Simulation summary

The reaction Si-O + H2 → Si-H + H-O of one molecule with one Si-O bond in Si30C10O55H30 model of organosilicate glass (SiCOH) with a methyl-to-silicon ratio of 1:3 (attack on Si bonded to 4 O, cleaving one typical 1.61 Å bond to O that bridges 2 Si at 142°) was studied in rev-vdW-DF2 on r2SCAN+rVV10 geometries (remark: barely checked against measurements; the glass is a bond-switching model; probably about 0.2 eV too low, to judge by coupled cluster on molecules), where its energy of the transition state with respect to the separated reactants (free molecule and glass) equals 2.55 eV and its E_a (from the molecule's lowest state next to the bond) equals 2.66 eV.
Within r2SCAN+rVV10, an N atom (in C8H25HfN4; bonded to H, 2 C and Hf; donating an H bond to O) of reacted Hf(NMe2)4 (turned into C8H25HfN4 (with H from the slab, on Hf and O)) on a-HfO2 functionalized with OH at 6.7 groups/nm² (surface coverage 0.84 nm⁻²) (remark: one small patch, and a learned potential made the glass; other products may be lower) is found to have a d_N-H of 1.04 Å, a d_N-C of 1.47 Å, a d_N-Hf of 2.36 Å, a H···acceptor distance of the hydrogen bond donated to O of 1.78 Å and a height along the surface normal, measured from the adsorbate-free slab's topmost heavy atom of 0.8 Å.
Within ωB97M(2)//PBE0-D3(BJ), the gas-phase reaction TiCp(OMe)3 → TiCpH(OMe)2 + HCHO (remark: not checked against measurements) is found to have a single-step enthalpy barrier at 298 K of 223.8 kJ mol⁻¹.
the fourth intermediate in the aqueous cleavage of the Si-N bond of Si(NH2)3-N(CH3)2 (a cluster model of SiCN) by water (helped by H3PO4) (3 further explicit waters, etchant at 1 mol/L, associative path; at this point: adduct) was studied in B3LYP-D4/C-PCM, where its Si–N distance to the leaving group equals 1.967 Å, its length of the new Si-O bond equals 1.631 Å and its angle between the newly formed bond and the leaving-group bond equals 94 degrees.
Within r2SCAN+rVV10, the reaction N-AlMe(OiPr)* + NH3 → N-Al(NH2)(OiPr)* + CH4 (co-reactant's ligand exchange; following N-H* + AlMe2(OiPr) → N-AlMe(OiPr)* + CH4; the grafted Al is bonded to one N and two NH2 of the surface) on β-Si3N4(0001) with 6.0 NH2 and 6.0 NH per nm² (1.50 nm² cell) (remark: not checked against measurements) is found to have an adsorption energy before reaction, E(adsorbed) − E(separated) of -0.37 eV, an energy change on going from the separated reactants to the separated products of -0.90 eV, an E_rxn with the gaseous product still adsorbed, relative to the separated reactants of -1.06 eV and a desorption energy E_des (gaseous product) of 0.16 eV.
Within r2SCAN+rVV10, an inhibitor layer of benzoic acid (bound by PhCOOH + OH* → C7H5O2* + H2O) on amorphous SiO2 with 4.1 OH per 100 Å² of surface (surface cell area 1.45 nm², 0.7 molecules nm⁻²) (remark: one patch of a glass that a learned potential made; the slab has a lower form) is found to have a fractional surface coverage by the molecules' van der Waals spheres of 0.30, a diameter of the largest pinhole in the layer of 8.7 Å and a mean vertical distance from the surface to the molecules' topmost atoms of 1.5 Å.
self-trapped holes (a peroxide at charge +2) in amorphous In-Ga-Zn oxide (In:Ga:Zn = 4:1:1) (on atoms within a few Å of an O site at the top of the valence band, originally bonded to Zn at 1.91 Å, Zn at 1.91 Å, In at 2.12 Å, Fermi level at the conduction band minimum, against the perfect film) was studied in DD-PBE0 (remark: a learned potential made the glass; not checked against measurements, and a related check on crystals missed; a single hole may be bound too weakly; one site in one model), where its E_form, charge state +1 equals 1.92 eV.
The reaction O-H* + HfCp2Cl2 → O-Hf(C5H5)Cl2* + CpH (HfCp2Cl2 = dichlorobis(cyclopentadienyl)hafnium) on model native oxide of Cu: Cu2O(100), bridging OH coverage 5.6 per nm² (A = 1.43 nm² per cell) was studied in r2SCAN+rVV10, where its atoms-in-molecules (AIM) charge of the reacting O atom at the transition state equals -1.20 e, its atoms-in-molecules (AIM) charge of the reacting H atom at the transition state equals 0.33 e and its atoms-in-molecules (AIM) charge of the reacting Hf atom at the transition state equals 2.35 e.
As incorporated on the O sublattice (As_O) in zircon-type HfSiO4 was studied in DD-RSH-CAM (remark: a further charge may be stable; this method missed its lab check), where its most positive thermodynamically stable charge state equals 5 e and its lower end of the stable charge-state range equals -1 e.
Within r2SCAN ΔSCF on HSE06 geometries, a Si atom (bonded to 4 O at 1.61 to 1.65 Å; 4.7 Å from the defect's centre; 4.1 Å into the amorphous SiO2 from the interface) at a Si dangling bond (backed by three O) (charge 0; spin moment 1 μB; 3.5 Å into the amorphous SiO2 from the interface) in a stack of SiO2/Si(110) stack (structure 2) (remark: atoms' shifts narrowly missed their lab check; one small model of the interface; the mean of any spin-split line; the frozen core made Si's shifts 12% too large in test molecules) is found to have a Si 2p core-level shift (CLS) referenced to the same atom in the defect-free cell of 0.01 eV.
Within binary-encounter-Bethe (BEB) theory on Hartree-Fock orbitals with an ωB97M-V threshold, gaseous RuO3 (name: ruthenium trioxide) (remark: not checked against measurements; Hartree-Fock's electronic state may differ from DFT's) is found to have an electron-impact ionization rate constant (Maxwellian EEDF, T_e = 2 eV) of 5.4e-17 m³/s, an electron-impact ionization rate constant (Maxwellian EEDF, T_e = 3 eV) of 6.1e-16 m³/s, an electron-impact ionization rate constant (Maxwellian EEDF, T_e = 5 eV) of 5.4e-15 m³/s and an electron-impact ionization rate constant (Maxwellian EEDF, T_e = 10 eV) of 3.6e-14 m³/s.
Within r²SCAN, a substitutional Ga atom (Ga_Au) in cubic Au (Fm-3m, #225) is found to have a relaxation volume in a 216-site supercell of -1.9 Å^3, a separation between the defect atom and its nearest Au neighbour of 2.89 Å and a Q_Bader(Ga), defect atom of 0.74 e.
hydrolytic cleavage of the gallium–phosphorus bond of the GaP model compound Ga(OH)2(H2O)-PH2 by H3O⁺ in aqueous acid (1 further explicit water, etchant at 1 mol/L, hydrolysis) was studied in ωB97M-V/SMD//B3LYP-D4 (remark: this method missed its lab check; the change with temperature is unreliable; the metal has fewer neighbors than in many solids, so may react far more easily than its film; the metal may hold too few waters; with so few waters the separated reactants lie too high, so the etchant seems too reactive; ωB97M-V's barriers on metals are below measured ones), where its largest free energy barrier at 80 °C measured from the reactants or any preceding minimum equals 65.9 kJ mol⁻¹, its base-10 logarithm of the per-bond Eyring rate in s⁻¹ at 80 °C and an etchant concentration of 1 mol L⁻¹ equals 3.1, its largest free energy barrier at 160 °C measured from the reactants or any preceding minimum equals 65.0 kJ mol⁻¹ and its base-10 logarithm of the per-bond Eyring rate in s⁻¹ at 160 °C and an etchant concentration of 1 mol L⁻¹ equals 5.1.
Within rev-vdW-DF2, the NH adsorbate on Ni(111) is found to have a q_Bader(ads) of -0.61 e, a work-function difference between the surface with and without the adsorbate, one adsorbate per 0.85 nm² of -0.34 eV and a highest-frequency harmonic mode of the adsorbate of 3368 cm⁻¹.
Within rev-vdW-DF2, the transition-state structure for O diffusing into the Ru(10-10) slab (O areal density 1.4 nm⁻², path endpoints: lowest-energy subsurface sites ≤ 2.15 Å and 2.15–4.3 Å deep) is found to have a h_O above the clean-surface top atomic plane of -2.96 Å, a r(O–nearest Ru) of 1.88 Å and a Bader net atomic charge Q(O) of -0.92 e.
A Ga atom (bonded to 5 O at 1.87 to 2.04 Å) in amorphous mixed oxide of indium, gallium and zinc in the atomic proportions 2:1:2 (sample 2, generated by quenching, no defect introduced) was studied in LAK on r2SCAN geometries (remark: such values missed their lab check; a learned potential made the glass), where its ⁷¹Ga quadrupole coupling constant (C_Q) equals 13.2 MHz.
orthorhombic zirconium platinum germanide ZrPtGe (Pnma, #62) (at the r2SCAN equilibrium geometry, lattice constants ordered b < a < c) was studied in HSE06 (remark: its Fermi surface is small, so slight doping could change this greatly), where its ρλ along the a axis at constant λ equals 260 ×10⁻¹⁶ Ω m², its ρλ along the b axis at constant λ equals 128 ×10⁻¹⁶ Ω m², its resistivity–mean free path product for transport along c, constant-λ approximation equals 242 ×10⁻¹⁶ Ω m² and its resistivity scaling figure of merit ρλ (constant-λ approximation, from orientation-averaged σ) equals 190 ×10⁻¹⁶ Ω m².
Within r2SCAN+rVV10, Ti-doped tetragonal ZrO2 (P42/nmc) with 37.5% of the cation sites substituted (zero stress, one Zr20Ti12O64 special quasirandom structure (SQS)) (remark: this method missed its lab check; the tetragonal cell is distorted, and is tetragonal only on average) is found to have an ε_r^S (static, mean) of 43.6, a smallest principal component of the clamped static dielectric tensor of 21.3, an ε_2^S (static, ε_1^S ≤ ε_2^S ≤ ε_3^S, principal values) of 47.3 and a highest principal component of the static clamped-strain permittivity of 62.1.
A Zn atom (bonded to 4 O at 1.97 to 2.01 Å) in amorphous In-Ga-Zn oxide (In:Ga:Zn = 5:1:3) (defect-free, quenched sample 2) was studied in r²SCAN (remark: such values missed their lab check; a learned potential made the glass), where its nuclear quadrupole coupling constant C_Q of ⁶⁷Zn equals 20.0 MHz and its electric-field-gradient (EFG) asymmetry η equals 0.12.
Within PBE0-D3(BJ), the gas-phase reaction ZrF4(NH3) → ZrF4 + NH3 is found to have an interatomic distance from zirconium to the nitrogen atom of the leaving ligand in the reactant of 2.458 Å, a total Wiberg-Mayer bond order to the dissociating ligand of 0.29, a relaxed bond stiffness (inverse compliance) of the bond being cleaved of 79 N/m, a Bader charge of the leaving ligand in the reactant of 0.09 e and an electronic dissociation energy to frozen fragments of 118 kJ mol⁻¹.
Within ωB97M-V//ωB97X-D3(BJ), the gas-phase ligand-exchange reaction MoO2I2 + AlCl3 → MoO2ClI + AlCl2I (remark: not checked against measurements) is found to have an enthalpy change from reactants to products at 298 K of 11.5 kJ mol⁻¹, a Gibbs free energy of the products relative to the reactants at 100 °C and 1 bar of 5.3 kJ mol⁻¹, a Gibbs free energy of the products relative to the reactants at 200 °C and 1 bar of 3.6 kJ mol⁻¹, a Gibbs free energy of the products relative to the reactants at 300 °C and 1 bar of 1.9 kJ mol⁻¹ and a Gibbs free energy of the products relative to the reactants at 400 °C and 1 bar of 0.2 kJ mol⁻¹.
Within r²SCAN, Sn_i migration in tetragonal tungsten silicide WSi2 (I4/mmm, #139) is found to have a Bader atomic charge of tin in the transition-state configuration of -0.55 e, a μ(Sn) at the transition state of 0.0 μB, a saddle-point relaxation volume of 34.3 Å^3, a shortest Sn–Si separation in the transition-state geometry of 2.38 Å and a shortest Sn–W separation in the transition-state geometry of 2.64 Å.
ZrO2:Ti (Pca2₁, Ti on 6.25% of cation sites) ((111) layer under equibiaxial strain of +2%, one Zr30Ti2O64 special quasi-random cell, domain-wall-free switching through Pbcm with oxygen displaced across the cation layers) was studied in r2SCAN+rVV10, where its anion switching displacement relative to the cations (mean) equals 0.786 Å and its mean effective charge of an anion over its switching displacement equals -2.03 e.
Within transition-state theory on r2SCAN+rVV10, the reaction [C4H10O3P]H* + HfCp(NMe2)3 → [C4H10O3P]Hf(C5H5)(NMe2)2* + HNMe2 (HfCp(NMe2)3 = (cyclopentadienyl)tris(dimethylamido)hafnium) at a full inhibitor layer of butylphosphonic acid (bound by BuPO3H2 → PC4H10O3* + ½ H2; 5.4 per nm²), less one molecule per cell, on clean (110) surface of tungsten (1.48 nm² slab cell, gas phase at 10 Pa) (remark: not checked against measurements; a higher saddle may lie on the way; a product has no bond to the surface, and might desorb; an unconfirmed saddle; the reference layer relaxed to a lower form; with estimated vibrations) is found to have a log10 of the backward rate constant (s⁻¹) at 250 °C of 7.6.
CF2/CoSi2(111), clean surface, Si-Co-Si trilayer termination (non-dissociative adsorption, θ = 0.91 nm⁻²) was studied in r2SCAN+rVV10 (remark: not checked against measurements; at best metastable, as a reacted form is lower in r2SCAN+rVV10), where its adsorption energy E_ads (negative = exothermic) equals -2.52 eV.
Within r2SCAN+rVV10//rev-vdW-DF2, the reaction CHCHCHCHCCHC* + O* → CCHCHCHCCHC* + OH* on Rh(111) (remark: not checked against measurements; the slab's lower magnetic state isn't used) is found to have a reaction energy at infinite separation of the adsorbed species of 0.00 eV.
Within HSE06, interstitial H near the Si(001)/Si4O5N2 interface (depth 0.9 Å in Si (interface 2), bonded to 1 N in charge state +1 and to 1 Si in charge state -1) (remark: one site in one model; this method missed its lab check) is found to have a Fermi-contact term A_iso for Si-29, atom of highest spin density, q = 0 of -220.5 MHz.
Within collision-limit rate theory on CCSD(T)//ωB97X-D3(BJ), the gas-phase ligand exchange SiH3N(CH3)2 + AlI3 → SiH3I + Al(N(CH3)2)I2 (remark: not checked against measurements; no saddle was found, and the real rate may be far lower; the pair may be trapped as a complex) is found to have a decadic logarithm of an upper limit on the reaction rate constant in cm³ per molecule per second at 100 °C in the high-pressure limit of -11.8, a decadic logarithm of an upper limit on the reaction rate constant in cm³ per molecule per second at 200 °C in the high-pressure limit of -11.4, a decadic logarithm of an upper limit on the reaction rate constant in cm³ per molecule per second at 300 °C in the high-pressure limit of -11.1 and a decadic logarithm of an upper limit on the reaction rate constant in cm³ per molecule per second at 400 °C in the high-pressure limit of -10.9.
Within r2SCAN on HSE06 geometries, a Ta interstitial (Ta_i) in diamond cubic Si (charge 0, spin 1/2, about C3v symmetry, nucleus: Si with 4 Si at 2.36 Å, 5.93 Å from the atom with the most spin, mean of 3 alike) (remark: sensitive to the k-mesh; the isotropic part lacks core polarization) is found to have an isotropic hyperfine interaction with the ²⁹Si nucleus of -12.9 MHz and an axial component b of the ²⁹Si hyperfine tensor (A∥ = a + 2b) of -0.85 MHz.
Within ωB97M-V//ωB97X-D3(BJ), gaseous GaBr2I (name: dibromoiodogallium) is found to have an I 5p AO contribution to the ionized MO (vertical ionization) of 90 %, a Br 4p AO contribution to the ionized MO (vertical ionization) of 8 % and a r_rms (ionized orbital, vertical ionization) of 1.8 Å.
The reaction [C4H4N]* + MoCl5 → Cl* + [C4H4N]MoCl4* at a full inhibitor layer of pyrrole (bound by pyrrole → C4H4N* + ½ H2; 4.6 per nm²) on bare Mo(110) (1.54 nm² cell, gas at 10 Pa) was studied in transition-state theory on optB88-vdW//r2SCAN+rVV10 (remark: not checked against measurements; an unconfirmed saddle; each molecule is taken to wait as the bound ion; the adsorbed precursor is ionized, so this holds only at about one per cell; the product can fall back, so it assumes a further step that takes 1 s; with estimated vibrations), where its lg(r_net / s⁻¹) per site, competing pathways excluded, T = 250 °C equals -7.0, its lg(r_net / s⁻¹) per site, competing pathways excluded, T = 400 °C equals -5.7 and its lg(r_net / s⁻¹) per site, competing pathways excluded, T = 550 °C equals -5.8.
Within rev-vdW-DF2//r2SCAN+rVV10, the reaction HCl(g) → Cl(surface) + 1/2 H2(g) on Cl/Cu(100) with 15.8 Cl atoms nm⁻² adsorbed on the originally clean surface (surface area of 1.01 nm² per cell) (remark: r2SCAN+rVV10 missed its lab check; a rebuilt layer, which a real surface needn't reach) is found to have a mean ΔE_rxn from zero up to this coverage of -0.54 eV.